Calculated properties

β-Si₃N₄(0001) at surface densities of 6.0 F nm⁻² and 6.0 NH nm⁻², etch step (*N)SiF3 + COF2(g) → *N(COF) + SiF4(g) (COF2 breaking the last Si-N back bond; once the site has reacted with 2 HF), computational cell spanning 1.50 nm² in the surface plane / HSE06-D3(BJ)//r²SCAN+rVV10 with a CCSD(T) cluster correction (remark: r2SCAN+rVV10 missed its lab check on barriers) / energy barrier from the adsorbed reactants to the transition state 2.91 eV / relative TS energy (separated reactants = 0) 2.58 eV / transition-state energy relative to the adsorbed products 3.75 eV / max(E_later − E_earlier) over all pairs of states on the reaction pathway, desorption included 2.91 eV
clean TiN(100), reaction H2S → SH* + H* (dissociative adsorption), cell cross-section 1.16 nm² parallel to the surface / rev-vdW-DF2//r²SCAN+rVV10 (remark: r2SCAN+rVV10 missed its lab check on barriers; its electronic state is in doubt) / activation barrier from the adsorbed state 0.20 eV / saddle-point energy relative to the separated reactants -0.32 eV / ΔE‡_rev 0.31 eV
bare monoclinic WO3(001), reaction AlMe3 → AlMe2* + Me* (dissociative adsorption), 1.08 nm² cell / RPBE//r²SCAN+rVV10 (remark: r2SCAN+rVV10 missed its lab check on barriers; charge probably enters the slab's conduction band, so it's sensitive to the k-mesh and method) / activation barrier from the adsorbed state 1.23 eV / overall reaction barrier, maximum energy rise from any state to a subsequent state 1.28 eV
borophosphosilicate glass with three B and two P to 14 Si (modelled as Si28B6P4O75), reaction P=O + H2 → P(H)-OH of one molecule with one P=O bond, at the bond with the lowest transition state found / rev-vdW-DF2 on r²SCAN+rVV10 geometries (remark: barely checked against measurements; the glass is a bond-switching model; probably about 0.2 eV too low, to judge by coupled cluster on molecules) / reaction barrier measured from the molecule's most stable state beside the bond 1.12 eV
anatase TiO₂(001) with a terminal hydroxyl coverage of 4.7 OH/nm², reaction O-Ti(OMe)3* + H2O → O-Ti(OH)(OMe)2* + MeOH (co-reactant's ligand exchange; following O-H* + Ti(OMe)4 → O-Ti(OMe)3* + MeOH; the grafted Ti is bonded to one O and one OH of the surface), cell cross-section 1.28 nm² parallel to the surface / HSE06-D3(BJ)//r²SCAN+rVV10 (remark: r2SCAN+rVV10 missed its lab check on barriers; a higher saddle may lie on the way; the barrier may be largely the molecule's release from another site; the saddle covers only a later part of the step) / activation barrier from the adsorbed state 0.81 eV / saddle-point energy relative to the separated reactants 0.10 eV / max(Ej − Ei) over all states i and later states j of the reaction path, including the desorbed state 1.24 eV
Si(100)-(2×1), with one NH2 and one H on each dimer, and every NH2 on the same side of the row, etch step (*Si)2(*SiH)Si(NH2) + HBr(g) → (*Si)2(*SiH)SiBr + NH3(g) (HBr replacing NH2), 1.18 nm² cell / rev-vdW-DF2//r²SCAN+rVV10 (remark: r2SCAN+rVV10 missed its lab check on barriers; a higher saddle may lie on the way; a lower path may exist; the saddle covers only a later part of the step) / energy barrier from the adsorbed reactants to the transition state 0.48 eV / relative TS energy (separated reactants = 0) -0.57 eV
bixbyite-structure In₂O₃(111) surface hydroxylated with 3.4 bridge-bonded OH per nm², reaction O-H* + SnCl4 → O-SnCl3* + HCl (first ligand exchange), cell cross-section 1.78 nm² parallel to the surface / HSE06-D3(BJ)//r²SCAN+rVV10 (remark: r2SCAN+rVV10 missed its lab check on barriers; a lower path may exist) / activation barrier from the adsorbed state 1.36 eV / saddle-point energy relative to the separated reactants -0.69 eV / barrier for the back reaction of the adsorbed products 0.37 eV / max(Ej − Ei) over all states i and later states j of the reaction path, including the desorbed state 1.46 eV
clean Ge(001)-2×1, reaction AsH2C(CH3)3(g) → AsHC(CH3)3* + H* (dissociative adsorption; AsHC(CH3)3 goes to the Ge atom and H to the Sn atom) at the two atoms of one dimer (bare Ge and bare Sn), 2.56 nm² cell / r²SCAN+rVV10 (remark: this method missed its lab check on barriers) / activation barrier from the adsorbed state 0.90 eV / saddle-point energy relative to the separated reactants -0.46 eV / ΔE‡_rev 1.02 eV
H-terminated Ge(001)-(2×1), reaction SiH3(g) + H* → SiH4(g) (abstraction by a radical) at a surface Ge atom, cell cross-section 2.56 nm² parallel to the surface / r²SCAN+rVV10 (remark: this method missed its lab check on barriers; no saddle was found) / ΔE‡ (from the start of the path) 0.00 eV / max(Ej − Ei) over all states i and later states j of the reaction path, including the desorbed state 0.23 eV
chlorinated α-Al₂O₃(0001) (terminal Cl: 5.1 per nm², bridging OH: 5.1 per nm²), reaction O-H* + ZnEt2 → O-ZnEt* + C2H6 (first ligand exchange), cell cross-section 1.37 nm² parallel to the surface / ωB97M-V//r²SCAN+rVV10 (remark: r2SCAN+rVV10 missed its lab check on barriers; a lower path may exist) / activation barrier from the adsorbed state 0.83 eV / saddle-point energy relative to the separated reactants 0.39 eV / reverse activation energy from an intermediate 2.52 eV / max(Ej − Ei) over all states i and later states j of the reaction path, including the desorbed state 0.83 eV
(101) surface of α-cristobalite SiO₂ with a single-silanol density of 4.9 nm⁻², etch step (*O)3Si(NH2) + HCl(g) → (*O)2SiCl(NH2) + *OH (HCl breaking the Si-O back bond), computational cell spanning 1.63 nm² in the surface plane / RPBE//r²SCAN+rVV10 (remark: r2SCAN+rVV10 missed its lab check on barriers; a higher saddle may lie on the way; a proton is already shared or passed in the adsorbed state) / energy barrier from the adsorbed reactants to the transition state 2.08 eV / effective barrier (largest energy rise from an earlier to a later state along the pathway) 2.16 eV
a-AlOF, ligand transfer F* + SiCl(CH3)3 → Cl* + SiF(CH3)3, which hands Cl to a top Al atom (originally bonded to 4 F and 2 O), simulation cell with a 1.39 nm² cross-section parallel to the surface / ωB97M-V//r²SCAN+rVV10 (remark: r2SCAN+rVV10 missed its lab check on barriers; one site of one small amorphous model; the starting site has a lower form) / intrinsic activation energy (relative to the adsorbed reactant) 1.04 eV / transition-state energy vs. reactants at infinite separation 0.34 eV / ETS − E_products(ads) 1.73 eV
amorphous Al2SiO5, reaction Si-O + HCl → Si-Cl + H-O of one molecule with one Si-O bond, at one 1.61 Å bond picked as typical, with the attacked Si bonded to 4 O, and the leaving O to 2 Si at an angle of 144° to the bond / PBE0-D3(BJ) on r²SCAN+rVV10 geometries (remark: barely checked against measurements; a learned potential made the glass; other bonds change too; probably about 0.2 eV too low, to judge by coupled cluster on molecules; the search is unsure in glasses with a metal; includes the molecule's move from another atom, where it may react more easily) / reaction barrier measured from the molecule's most stable state beside the bond 2.76 eV
hydroxylated (-111) surface of monoclinic HfO₂, bearing 2.3 terminal and 2.3 bridging OH groups per square nanometre, reaction W(CO)6 → W(CO)5* + CO (neutral ligand's displacement), cell cross-section 1.31 nm² parallel to the surface / HSE06-D3(BJ)//r²SCAN+rVV10 (remark: not checked against measurements; a more strongly bound state lies off this path; the barrier may be largely the molecule's release from another site) / activation barrier from the adsorbed state 1.39 eV / max(Ej − Ei) over all states i and later states j of the reaction path, including the desorbed state 1.39 eV
hydroxylated h-La₂O₃(0001) with 10.0 OH/nm², reaction O-H* + SiH3(NiPr2) → O-SiH3* + HNiPr2 (first ligand exchange), cell cross-section 1.20 nm² parallel to the surface / r²SCAN+rVV10 (remark: this method missed its lab check on barriers; a higher saddle may lie on the way) / activation barrier from the adsorbed state 0.20 eV / saddle-point energy relative to the separated reactants -0.68 eV / barrier for the back reaction of the adsorbed products 0.87 eV / max(Ej − Ei) over all states i and later states j of the reaction path, including the desorbed state 0.41 eV
HfF₄(100) slab, ligand transfer F* + CH3COOH → CH3COO* + HF, which hands CH3COO to a top Hf atom (originally bonded to 6 F), simulation cell with a 1.52 nm² cross-section parallel to the surface / ωB97M-V//r²SCAN+rVV10 (remark: r2SCAN+rVV10 missed its lab check on barriers) / intrinsic activation energy (relative to the adsorbed reactant) 1.20 eV / transition-state energy vs. reactants at infinite separation -0.72 eV / ETS − E_products(ads) 0.36 eV
amorphous La2Si2O7, reaction Si-O + H2 → Si-H + H-O of one molecule with one Si-O bond, at one 1.63 Å bond picked for a low transition state, with the attacked Si bonded to 4 O, and the leaving O to 1 Si and 2 La at angles of 99° and 124° to the bond / r²SCAN+rVV10 (remark: barely checked against measurements; a learned potential made the glass; other bonds change too; probably about 0.2 eV too low, to judge by coupled cluster on molecules; the search is unsure in glasses with a metal; the highest of 2 saddles; includes the molecule's move from another atom, where it may react more easily; a higher saddle may lie on the way) / reaction barrier measured from the molecule's most stable state beside the bond 0.76 eV
hydroxylated β-Ga₂O₃(010) with 5.8 terminal and 5.8 bridging OH/nm², reaction O-SnCl3* + H2O → O-SnCl2(OH)* + HCl (co-reactant's ligand exchange; following O-H* + SnCl4 → O-SnCl3* + HCl; the grafted Sn is bonded to one O and two OH of the surface), cell cross-section 1.37 nm² parallel to the surface / rev-vdW-DF2//r²SCAN+rVV10 (remark: r2SCAN+rVV10 missed its lab check on barriers; a higher saddle may lie on the way; the barrier may be largely the molecule's release from another site; the products lie above the transition state; the saddle covers only part of the step) / activation barrier from the adsorbed state 0.98 eV / saddle-point energy relative to the separated reactants 0.28 eV / max(Ej − Ei) over all states i and later states j of the reaction path, including the desorbed state 1.24 eV
a-AlF₃, ligand transfer F* + BCl3 → Cl* + BFCl2, which hands Cl to a top Al atom (originally bonded to 5 F), simulation cell with a 1.39 nm² cross-section parallel to the surface / HSE06-D3(BJ)//r²SCAN+rVV10 (remark: r2SCAN+rVV10 missed its lab check on barriers; one site of one small amorphous model; the barrier may be largely the molecule's release from another site) / intrinsic activation energy (relative to the adsorbed reactant) 0.57 eV / transition-state energy vs. reactants at infinite separation -0.11 eV / ETS − E_products(ads) 0.81 eV / largest cumulative energy rise from any state to a later one on the reaction and desorption pathway 0.61 eV
amorphous silicon oxycarbide with 9% C and no H (modelled as Si42C10O64), reaction Si-C + CH3OH → Si-OCH3 + H-C of one molecule with one Si-C bond, at one 1.93 Å bond picked as typical, with the attacked Si bonded to 2 O and 2 C, and the leaving C to 4 Si at angles of 109°, 113° and 117° to the bond / r²SCAN on r²SCAN+rVV10 geometries (remark: barely checked against measurements; the glass is a bond-switching model; other bonds change too; probably about 0.2 eV too low, to judge by coupled cluster on molecules; includes the molecule's move from another atom, where it may react more easily) / reaction barrier measured from the molecule's most stable state beside the bond 4.08 eV
4H-SiC(000-1) surface with each topmost C atom terminated by one H atom, etch step (*Si)3CH + HCl(g) → (*Si)3CCl + H2(g) (HCl replacing H), computational cell spanning 0.98 nm² in the surface plane / RPBE//r²SCAN+rVV10 (remark: r2SCAN+rVV10 missed its lab check on barriers; on the hexagonally stacked one of this polytype's two terraces) / energy barrier from the adsorbed reactants to the transition state 3.47 eV / relative TS energy (separated reactants = 0) 3.53 eV / transition-state energy relative to the adsorbed products 2.56 eV / max(E_later − E_earlier) over all pairs of states on the reaction pathway, desorption included 3.53 eV
hydroxylated wz-ZnO ((10-10)) with surface densities of 3.0 terminal OH, 3.0 bridging OH and 3.0 H₂O per nm², reaction O-H* + Si2Cl6 → O-Si(SiCl3)Cl2* + HCl (first ligand exchange; SiCl3 = trichlorosilyl), cell cross-section 1.34 nm² parallel to the surface / RPBE//r²SCAN+rVV10 (remark: r2SCAN+rVV10 missed its lab check on barriers; a barrierless path may exist; a lower path may exist; a more strongly bound state lies off this path) / activation barrier from the adsorbed state 0.28 eV
adsorbate-free AlAs(110), reaction H2S(g) → SH* + H* (dissociative adsorption; SH goes to the Al atom and H to the As atom) at two bonded surface atoms (bare Al and bare As), calculated in a cell of 1.36 square nanometers / rev-vdW-DF2//r²SCAN+rVV10 (remark: r2SCAN+rVV10 missed its lab check on barriers) / Ea (from the adsorbed state) 0.87 eV / relative energy of the TS (separated reactants = 0) -0.13 eV / barrier ΔE‡ to the back reaction 1.03 eV
clean (110)-oriented GaAs surface, reaction PH3(g) → PH2* + H* (dissociative adsorption; PH2 goes to the Ga atom and H to the Sb atom) at two bonded surface atoms (bare Ga and bare Sb), cell cross-section 1.35 nm² parallel to the surface / RPBE//r²SCAN+rVV10 (remark: r2SCAN+rVV10 missed its lab check on barriers) / activation barrier from the adsorbed state 1.36 eV / saddle-point energy relative to the separated reactants 1.20 eV / ΔE‡_rev 0.53 eV
clean GaAs(001)-c(4×4)β, reaction NH3(g) → NH2* + H* (dissociative adsorption) at the two atoms of one dimer (bare As and bare As), the dimer is the middle one of its block, 1.28 nm² cell / HSE06-D3(BJ)//r²SCAN+rVV10 (remark: r2SCAN+rVV10 missed its lab check on barriers) / activation barrier from the adsorbed state 2.44 eV / saddle-point energy relative to the separated reactants 2.14 eV
CaF₂(111) slab, ligand transfer F* + HCl → Cl* + HF, which hands Cl to a top Ca atom (originally bonded to 7 F), simulation cell with a 1.52 nm² cross-section parallel to the surface / ωB97M-V//r²SCAN+rVV10 (remark: r2SCAN+rVV10 missed its lab check on barriers; a higher saddle may lie on the way) / intrinsic activation energy (relative to the adsorbed reactant) 0.08 eV / transition-state energy vs. reactants at infinite separation -0.18 eV / ETS − E_products(ads) 0.38 eV
AlN (10-10) surface, OH:Al = 1:1 and H:N = 1:1 in the top layer, OH on Al and H on N, reaction O-H* + InMe3 → O-InMe2* + CH4 (first ligand exchange), cell cross-section 0.93 nm² parallel to the surface / r²SCAN+rVV10 (remark: this method missed its lab check on barriers) / activation barrier from the adsorbed state 0.59 eV / saddle-point energy relative to the separated reactants -0.42 eV / barrier for the back reaction of the adsorbed products 1.60 eV / max(Ej − Ei) over all states i and later states j of the reaction path, including the desorbed state 0.59 eV
CaMgSi₂O₆ (amorphous), reaction Ca-O + H2 → Ca-H + H-O of one molecule with one Ca-O bond, at one 2.45 Å bond picked for a low product, with the attacked Ca bonded to 5 O, and the leaving O to 1 Si, 1 Mg and 1 Ca at angles of 98° and 137° to the bond / rev-vdW-DF2 on r²SCAN+rVV10 geometries (remark: barely checked against measurements; a learned potential made the glass; other bonds change too; probably about 0.2 eV too low, to judge by coupled cluster on molecules; the search is unsure in glasses with a metal; includes the molecule's move from another atom, where it may react more easily) / reaction barrier measured from the molecule's most stable state beside the bond 1.00 eV
pristine tetragonal SrTiO₃(001) with TiO₂ termination, etch step *TiF3 + HF(g) → *TiF3-F + H (on 1 O), where F is shared with Ti, Sr and Sr (HF splitting its H-F bond; once the site has reacted with 3 HF), simulation cell with a 1.21 nm² cross-section parallel to the surface / RPBE//r²SCAN+rVV10 (remark: not checked against measurements) / forward activation barrier from an intermediate state 0.49 eV / transition-state energy vs. reactants at infinite separation -0.11 eV
clean In0.5Ga0.5As(110), reaction AsH3(g) → AsH2* + H* (dissociative adsorption; AsH2 goes to the Ga atom and H to the As atom) at two bonded surface atoms (bare Ga and bare As), 1.46 nm² cell / ωB97M-V//r²SCAN+rVV10 (remark: r2SCAN+rVV10 missed its lab check on barriers; one random arrangement of the alloy) / activation barrier from the adsorbed state 1.49 eV / saddle-point energy relative to the separated reactants 0.85 eV / ΔE‡_rev 1.12 eV
Re(0001) at a terrace loading of 3.8 O/nm², etch step *ReO2 + *O → ReO3(g) (the Re is an adatom, and takes O from the terrace), simulation cell with a 1.05 nm² cross-section parallel to the surface / rev-vdW-DF2//r²SCAN+rVV10 (remark: not checked against measurements; a higher saddle may lie on the way) / activation barrier 1.01 eV / ETS − E_products(ads) 0.38 eV
otherwise H-covered diamond(001)-2×1, reaction H2O(g) → OH* + H* (dissociative adsorption) at the two atoms of one dimer (bare C and bare C), 1.01 nm² cell / HSE06-D3(BJ)//r²SCAN+rVV10 (remark: r2SCAN+rVV10 missed its lab check on barriers) / activation barrier from the adsorbed state 1.01 eV / saddle-point energy relative to the separated reactants 0.69 eV / ΔE‡_rev 3.76 eV